methylated amorphous SiO2 (a model of SiOCH), with 2.8 Si-CH3 and 1.4 OH per nm², reaction O-H* + Ru(EtCp)2 → O-Ru(EtCp)* + EtCpH (Ru(EtCp)2 = bis(ethylcyclopentadienyl)ruthenium) at a full inhibitor layer of (tert-butyl)(dimethylamino)dimethylsilane (bound by SiMe2(tBu)(NMe2) + H* → SiC6H15* + C2H7N; 0.7 per nm²), 1.45 nm² cell, gas at 10 Pa
functional: transition-state theory on optB88-vdW//r2SCAN+rVV10
remark: not checked against measurements; one patch of a glass that a learned potential made; the slab may have a lower form; with estimated vibrations
activation energy for reaction out of the adsorbed state from the Arrhenius equation at 250 °C: 2.30 eV
lg(k/s⁻¹) for the reaction starting from the adsorbed state, 250 °C: -9.0
log kb (base 10, backward reaction, s⁻¹) at 250 °C: 7.3
kB T² d ln k_des/dT for the gaseous product at 250 °C: 1.44 eV
common logarithm of k_des in s⁻¹ for the volatile product at 250 °C: 5.4
log10 of the reaction probability per surface collision at 250 °C: -19.7